First-principles data

B1 P2 Rb3 (C2/c, monoclinic) was studied in TASK, where its computed energy difference ΔE_g between the smallest direct and fundamental band gaps in TASK equals 0.04 eV.
Ag1 Cs1 Te3 Zr1 (Cmc2_1, orthorhombic) was studied in HSE, where its computed smallest direct gap equals 0.79 eV.
Within r²SCAN, Cu1 Mn2 S4 (Fd-3m, cubic) is found to have a compression modulus of 88 GPa.
Within r²SCAN, BeZnGe2As4 (I-4) is found to have a maximum directional lattice thermal conductivity at room temperature from the Boltzmann transport equation with r2SCAN of 28.92 W m⁻¹ K⁻¹.
Ir1 O3 (R-3c, rhombohedral) was studied in r²SCAN, where its V/N equals 11 Å³/atom.
Within DD-r2SCANH with spin-orbit coupling, LaTaN3 (C2/m) is found to have a computed E_gap of 1.9 eV.
Within r2SCAN+rVV10, Cd1 Dy1 K1 Te3 (010) (Cmcm, orthorhombic) is found to have a surface formation energy of 0.3 J/m².
Within HSE, I5 La5 Ni1 (C2/m, monoclinic) is found to have a V/N of 35 Å³/atom.
Within r²SCAN, Fe2VSi (Fm-3m) is found to have a formation energy per atom of -0.4 eV atom⁻¹.
Sr3Ga8 (Immm) was studied in r²SCAN, where its shear modulus equals 37 GPa and its Young's modulus E equals 89 GPa.
As1 Be1 Li1 (P4/nmm, tetragonal) was studied in r2SCAN+rVV10, where its compression modulus equals 58 GPa.
Within r2SCAN+rVV10, the (10-10) surface of Ra3Sr3Sb2N2 (P63/mmc) (remark: may be polar) is found to have a surface formation energy of 0.7 J/m².